Computed values

[rev-vdW-DF2] H₂O₂* → 2 OH* on Cp-precovered Rh(111) (1.9 Cp/nm²), 1.57 nm² cell: O-O distance in the transition state (breaking bond) = 1.62 Å, magnitude of the transition state's imaginary frequency (rigid slab) = 325 cm-1, net Bader charge on the adsorbate in the transition state = -0.21 e, zero-point correction to the forward barrier = -0.03 eV